Calculated properties

Compound & Space group & Case & Theory & Remark & Result \\
\hline
Pt₂PdAu₉ & P4/mmm & zinc at the gold position (Zn_Au) (site 2 of 4), 1 in 18 & r2SCAN & - & lattice constant c 12.15 Å; mean distance from the doped site to its 12 nearest neighbours 2.834 Å; change in volume per atom -0.804 % \\
cassiterite (tin(IV) oxide) & - & silicon at the oxygen position (Si_O), 1 in 16 & HSE06 & - & lattice constant c 3.273 Å; mean distance from the doped site to its 3 nearest neighbours 2.216 Å; change in volume per atom 6.255 % \\
Zr₆C₂N & P3̄1m & hafnium at the zirconium position (Hf_Zr), 1 in 18 & r2SCAN & - & lattice constant c 5.376 Å; mean distance from the doped site to its 3 nearest neighbours 2.260 Å; change in volume per atom -0.277 % \\
cinnabar-type cadmium(II) telluride & - & nickel at the cadmium position (Ni_Cd), 16.7% Ni & PBEsol & - & lattice constant c 9.962 Å; mean distance from the doped site to its 4 nearest neighbours 2.531 Å; change in volume per atom -6.261 % \\
AgAlSTe & I2₁2₁2₁ & - & HSE06 & doubtful: two programs disagree under PBEsol & lattice constant c 11.07 Å \\